Simulation summary

Formula	Space group	Case	Functional	Result
AuCuSn₂	P3̄m1, No. 164	(101̄0) slab, 3.7 Å film	DFT (PBE)	mean nearest-neighbour distance 2.662 Å; film thickness measured between the outermost atomic centers 1.912 Å; minimum interatomic distance 2.660 Å
InGaSSe	R3m	sheet, 3 layers	PBE+D3(BJ)	mean nearest-neighbour distance 2.513 Å; thickness d from the bottommost to the topmost atom 21.05 Å; average spacing between neighboring layers 8.006 Å
Sc₂Bi₂As₃I₃	C2/m, No. 12	two-dimensional (2D) nanosheet, 2 layers	PBE+D3(BJ)	mean nearest-neighbour distance 2.795 Å; thickness d from the bottommost to the topmost atom 16.88 Å; average spacing between neighboring layers 9.636 Å
AlPO₄ (aluminium phosphate)	P2₁, No. 4	(001) slab, 4.5 Å film	DFT (PBE)	mean nearest-neighbour distance 1.585 Å; film thickness measured between the outermost atomic centers 2.429 Å; minimum interatomic distance 1.540 Å
Zn₂PI	R3m, No. 160	two-dimensional (2D) nanosheet, 1 layer	PBE+D3(BJ)	mean nearest-neighbour distance 2.408 Å; thickness d from the bottommost to the topmost atom 3.812 Å; lattice parameter a 4.044 Å
GeSb₂STe₃	R3m, No. 160	two-dimensional (2D) nanosheet, 2 layers	rev-vdW-DF2	mean nearest-neighbour distance 2.891 Å; thickness d from the bottommost to the topmost atom 24.38 Å; average spacing between neighboring layers 13.51 Å
HfTiSe₄	C2/m, No. 12	two-dimensional (2D) nanosheet, 1 layer	PBE+D3(BJ)	mean nearest-neighbour distance 2.589 Å; thickness d from the bottommost to the topmost atom 3.195 Å; lattice parameter a 3.612 Å; unit cell dimension b 6.253 Å
SnGeSe₄	-	two-dimensional (2D) nanosheet	DFT (PBEsol)	mean nearest-neighbour distance 2.593 Å; thickness d from the bottommost to the topmost atom 3.127 Å; mean Se–neighbor distance (3 nearest neighbors) 2.634 Å
ZnCl2	R-3m	sheet, 1 layer	PBE+D3(BJ)	mean nearest-neighbour distance 2.472 Å; thickness d from the bottommost to the topmost atom 2.763 Å; lattice parameter a 3.551 Å
GdCuAl₃	I4mm, No. 107	(100) slab, 4.1 Å film	DFT (PBEsol)	mean nearest-neighbour distance 2.556 Å; film thickness measured between the outermost atomic centers 2.567 Å; minimum interatomic distance 2.409 Å
NbTi	Cmmm, No. 65	(100) slab, 8.1 Å film	DFT (PBEsol)	mean nearest-neighbour distance 2.706 Å; film thickness measured between the outermost atomic centers 6.186 Å; minimum interatomic distance 2.667 Å
Ru2PSb	Pmn21	(010) surface, 6.5 Å film	DFT (PBE)	mean nearest-neighbour distance 2.446 Å; film thickness measured between the outermost atomic centers 5.835 Å; minimum interatomic distance 2.342 Å
TaMoC2	P-6m2	(11-20) surface, 4.4 Å film	r2SCAN meta-GGA	mean nearest-neighbour distance 2.087 Å; film thickness measured between the outermost atomic centers 2.787 Å; minimum interatomic distance 2.035 Å
HfSeTe	P2/m, No. 10	two-dimensional (2D) nanosheet, 1 layer	PBE+D3(BJ)	mean nearest-neighbour distance 2.742 Å; thickness d from the bottommost to the topmost atom 3.713 Å; lattice parameter a 3.807 Å; unit cell dimension b 6.600 Å
TaSiAs	P4/nmm, No. 129	(100) slab, 5.2 Å film	DFT (PBEsol)	mean nearest-neighbour distance 2.575 Å; film thickness measured between the outermost atomic centers 3.490 Å; minimum interatomic distance 2.466 Å
SnSeS	Imma, No. 74	(110) slab, 8.1 Å film	DFT (PBE)	mean nearest-neighbour distance 2.586 Å; film thickness measured between the outermost atomic centers 6.102 Å; minimum interatomic distance 2.502 Å
MoSTe	P3̄m1, No. 164	two-dimensional (2D) nanosheet, 2 layers	PBE+D3(BJ)	mean nearest-neighbour distance 2.516 Å; thickness d from the bottommost to the topmost atom 10.06 Å; average spacing between neighboring layers 6.813 Å
NiCu₃	Pmmm, No. 47	(110) slab, 8.3 Å film	DFT (PBE)	mean nearest-neighbour distance 2.501 Å; film thickness measured between the outermost atomic centers 6.258 Å; minimum interatomic distance 2.460 Å
WMo₂	Fmmm, No. 69	(010) slab, 11.1 Å film	r2SCAN meta-GGA	mean nearest-neighbour distance 2.673 Å; film thickness measured between the outermost atomic centers 8.776 Å; minimum interatomic distance 2.654 Å
ZrPtSe₄	P2/m, No. 10	two-dimensional (2D) nanosheet, 1 layer	PBE+D3(BJ)	mean nearest-neighbour distance 2.581 Å; thickness d from the bottommost to the topmost atom 3.257 Å; lattice parameter a 3.735 Å; unit cell dimension b 6.074 Å
3R-molybdenum disulphide	R3m, No. 160	two-dimensional (2D) nanosheet, 3 layers	r2SCAN+D3(BJ)	mean nearest-neighbour distance 2.401 Å; thickness d from the bottommost to the topmost atom 15.44 Å; average spacing between neighboring layers 6.165 Å
Re₃N	P6̄m2, No. 187	(112̄0) slab, 5.6 Å film	DFT (PBEsol)	mean nearest-neighbour distance 2.142 Å; film thickness measured between the outermost atomic centers 4.234 Å; minimum interatomic distance 1.973 Å
VWCN	R3m, No. 160	(112̄0) slab, 4.6 Å film	DFT (PBE)	mean nearest-neighbour distance 1.998 Å; film thickness measured between the outermost atomic centers 3.255 Å; minimum interatomic distance 1.932 Å
NbAsP	C2/m, No. 12	(100) slab, 4.0 Å film	r2SCAN meta-GGA	mean nearest-neighbour distance 2.322 Å; film thickness measured between the outermost atomic centers 2.284 Å; minimum interatomic distance 1.999 Å
NiAg₂Al₃	P4/mmm, No. 123	(110) slab, 8.4 Å film	DFT (PBE)	mean nearest-neighbour distance 2.630 Å; film thickness measured between the outermost atomic centers 6.476 Å; minimum interatomic distance 2.417 Å
In₂SbCl	P6̄m2, No. 187	two-dimensional (2D) nanosheet, 1 layer	rev-vdW-DF2	mean nearest-neighbour distance 2.898 Å; thickness d from the bottommost to the topmost atom 3.770 Å; lattice parameter a 4.900 Å
ZnAl	R3̄m, No. 166	(112̄0) slab, 8.6 Å film	DFT (PBE)	mean nearest-neighbour distance 2.690 Å; film thickness measured between the outermost atomic centers 6.940 Å; minimum interatomic distance 2.666 Å
fcc nickel	-	(001) slab, 5.3 Å film	DFT (PBE)	mean nearest-neighbour distance 2.451 Å; film thickness measured between the outermost atomic centers 3.414 Å; minimum interatomic distance 2.451 Å
alpha-SnS	Pnma	sheet, 2 layers	rVV10	mean nearest-neighbour distance 2.646 Å; thickness d from the bottommost to the topmost atom 8.676 Å; average spacing between neighboring layers 5.762 Å
hexagonal Pd₂Ge	P6̄2m, No. 189	(101̄0) slab, 17.3 Å film	DFT (PBEsol)	mean nearest-neighbour distance 2.496 Å; film thickness measured between the outermost atomic centers 15.67 Å; minimum interatomic distance 2.413 Å
fcc palladium	-	(001) slab, 9.8 Å film	r2SCAN meta-GGA	mean nearest-neighbour distance 2.749 Å; film thickness measured between the outermost atomic centers 7.744 Å; minimum interatomic distance 2.747 Å
trigonal lithium niobate	-	(112̄0) slab, 7.8 Å film	DFT (PBE)	mean nearest-neighbour distance 1.877 Å; film thickness measured between the outermost atomic centers 8.124 Å; minimum interatomic distance 1.764 Å